Computed values

We ran v2-sregTM on tetragonal RbLi2CuS2 (space group I4/mmm, No. 139) (remark: doubtful) and found that its average electron effective mass is 0.46 m_e. When orthorhombic LuScS2Cl2 (space group Pmm2, No. 25) is calculated with r²SCAN, the theoretical E_g is 2.49 eV. When Hf2Sn3S10 (space group P-3m1) is calculated with HISS, the theoretical direct gap E_g,dir is 2.839 eV. We ran r²SCAN on tetragonal KGaSnS4 (space group I-4, No. 82) (under biaxial strain of +1.5% in the (001) plane) (remark: without LO-TO splitting) and found that its highest phonon wavenumber at q = 0 (without LO–TO splitting) is 367 cm^-1. We ran HISS on tetragonal AlAg2 (space group I4/mmm, No. 139) and found that its theoretical E_g is 0.00 eV. We ran PET-OMAD-S+D3(BJ) (machine-learned potential) on monoclinic MgSiO3 (space group C2/m, No. 12) (under biaxial strain of +2.4% in the (001) plane) and found that its orientation-averaged phonon thermal conductivity at 300 K is 21.50 W/(m·K) and its Tr(κ_L)/3 at 300 K with zero isotopic mass variance is 21.87 W/(m·K). In the lab, unstrained MgSiO3 (enstatite, Pbca) shows a thermal conductivity of 4.34 W/(m K) (293 K). We ran r²SCAN on rhombohedral LaNi2In (space group R-3m, No. 166) and found that its unit-cell edge length a is 4.450 Å, its c lattice constant is 14.09 Å, its crystallographic density D_x is 7.652 g/cm3 and its nearest-neighbor distance averaged over all atoms is 2.638 Å. We ran GGA-PBEsol on trigonal Hf2NbC3 (space group P-3m1, No. 164) and found that its elastic stiffness coefficient c33 is 516.8 GPa, its elastic stiffness coefficient c44 is 222.7 GPa, its Poisson's ratio (Hill) is 0.199, its longitudinal wave speed c_L in a polycrystal is 6.923 km/s, its aggregate shear-wave velocity V_S is 4.242 km/s and its Θ_D (elastic) is 612.8 K.